Simulation summary

zinc-blende GaSb [F-43m], +2% biaxial strain in the (001) plane, other dimensions held by r²SCAN -> strain energy 8.468 meV per atom, direction-averaged in-plane stress σ_ip (positive for tension) 2.240 GPa
NaAlAsH [P6₃mc, hexagonal], -1% uniaxial strain along [11-20] by WC -> strain energy 0.538 meV per atom, uniaxial normal stress (compression negative) -0.868 GPa
wurtzite Si₀.₅Ge₀.₅, +1.2% shear strain between [11-20] and [0001] by PET-OMat-S (machine-learned potential) -> strain energy 0.434 meV per atom, τ 0.531 GPa
In₇P₂As₂Sb₃ [R3m, rhombohedral], -1.2% uniaxial strain along [0001] by HSE06 -> strain energy 1.285 meV per atom, uniaxial normal stress (compression negative) -1.140 GPa
MgZnHgO₃ [P2/m, monoclinic], +2% uniaxial strain along [001] by WC -> strain energy 1.326 meV per atom, uniaxial normal stress (compression negative) 2.180 GPa
BeHg₃TeS₃ [R3m, rhombohedral], -0.8% uniaxial strain along [1-100] by mBEEF -> strain energy 0.244 meV per atom, uniaxial normal stress (compression negative) -0.373 GPa
aluminum orthoniobate (AlNbO₄) [Pnc2, orthorhombic], +2.4% uniaxial strain along [100], other dimensions held by r²SCAN -> strain energy 7.138 meV per atom, uniaxial normal stress (compression negative) 9.308 GPa
CaIn₂PbBr₆ [R3, rhombohedral], -1.5% uniaxial strain along [0001] by PBEsol -> strain energy 0.209 meV per atom, uniaxial normal stress (compression negative) -0.125 GPa
tungstic oxide (WO₃) [P2₁/c, monoclinic], +3.6% shear strain between [001] and [010] by WC -> strain energy 1.889 meV per atom, τ 1.280 GPa
Sn₅GeSi₃C₃ [Cm, monoclinic], -1% biaxial strain in the (010) plane by HSE06 -> strain energy 2.650 meV per atom, direction-averaged in-plane stress σ_ip (positive for tension) -2.142 GPa
ordered Sr₀.₇₅Ca₀.₂₅O [Pm3̄m, cubic], +1% uniaxial strain along [001] by mBEEF -> strain energy 0.354 meV per atom, uniaxial normal stress (compression negative) 1.527 GPa
zincblende magnesium selenide, +2.4% biaxial strain in the (001) plane, other dimensions held by LDA -> strain energy 9.101 meV per atom, direction-averaged in-plane stress σ_ip (positive for tension) 2.354 GPa
wurtzite boron monophosphide [P6₃mc, hexagonal], -1.6% uniaxial strain along [11-20] by PBEsol -> strain energy 3.848 meV per atom, uniaxial normal stress (compression negative) -6.702 GPa
antiperovskite Sr₃SnO, +2.4% biaxial strain in the (001) plane, other dimensions held by MACE-MPA-0 (machine-learned potential) -> strain energy 10.47 meV per atom, direction-averaged in-plane stress σ_ip (positive for tension) 2.397 GPa
In2CuGa3O6 [C2/m], +3% biaxial strain in the (001) plane, other dimensions held by MACE-MPA-0 (machine-learned potential) -> strain energy 20.22 meV per atom, direction-averaged in-plane stress σ_ip (positive for tension) 7.783 GPa
beta-wolfram, -0.75% biaxial strain in the (001) plane by PET-OMat-S (machine-learned potential) -> strain energy 3.878 meV per atom, direction-averaged in-plane stress σ_ip (positive for tension) -5.074 GPa
K₄H₂ClBr [P2/m, monoclinic], -1.5% biaxial strain in the (001) plane by r²SCAN -> strain energy 1.102 meV per atom, direction-averaged in-plane stress σ_ip (positive for tension) -0.421 GPa
Pb₃Sn₂SeTe₄ [R3̄m, rhombohedral], +0.8% biaxial strain in the (11-20) plane by r²SCAN -> strain energy 1.141 meV per atom, direction-averaged in-plane stress σ_ip (positive for tension) 0.689 GPa
CsRbK4Te2H2 [I4/mmm], -4.5% uniaxial strain along [110], other dimensions held by r²SCAN -> strain energy 7.619 meV per atom, uniaxial normal stress (compression negative) -1.706 GPa
HgZn₃Se₂Te₂ [R3m, rhombohedral], +2% uniaxial strain along [1-100] by MACE-MPA-0 (machine-learned potential) -> strain energy 1.729 meV per atom, uniaxial normal stress (compression negative) 0.986 GPa
BAl₂N₃ [Cc, monoclinic], -1% biaxial strain in the (100) plane by PBEsol -> strain energy 3.256 meV per atom, direction-averaged in-plane stress σ_ip (positive for tension) -6.048 GPa
ordered Ge₀.₅Si₀.₅C [P4̄m2, tetragonal], +3% biaxial strain in the (001) plane, other dimensions held by GFN1-xTB (tight binding) -> strain energy 26.42 meV per atom, direction-averaged in-plane stress σ_ip (positive for tension) 11.27 GPa
ScIn2N3 [P-3m1], -0.5% biaxial strain in the (0001) plane by MS2 -> strain energy 1.008 meV per atom, direction-averaged in-plane stress σ_ip (positive for tension) -2.092 GPa
HgTe [F-43m], -0.5% uniaxial strain along [110] by PBEsol -> strain energy 0.087 meV per atom, uniaxial normal stress (compression negative) -0.171 GPa